DFT (r2SCAN) run on O vacancy with added 2 F near the interface of SiO2 on the polar faces of 4H-SiC, 2.6 Å into the amorphous SiO2 from interface 1, the Si face, (0001), of 4H-SiC against SiO2 (remark: one site in one model; shallow levels aren't counted) finished: thermodynamically stable charge state over the entire 4H-SiC band gap = 0.00 e